We ran r²SCAN on Cu3Ni3S8 (R-3m) and found that its bulk elastic modulus is 107 GPa.

When SrIrPdGa$_{2}$ (P4/nmm) is calculated with r²SCAN, the bulk elastic modulus is 98 GPa.